Calculations on B on Mg's site in MgO (Fm-3m) (charge +1, B relaxed off the site) with HSE06 yield a d(B–O) for the 3 closest O neighboring B or its starting site of 1.41 angstrom, a B–O stretching force constant for the 3 nearest O atoms among the neighbors of B and of its initial site of 19.8 eV/Å², a boron–oxygen separation for the 4th to 6th nearest O atoms in the combined coordination environment of B and its original site of 2.82 angstrom and a B–O bond-stretching force constant (4th to 6th closest O atoms among the neighbours of B and of its original site) of -1.8 eV/Å².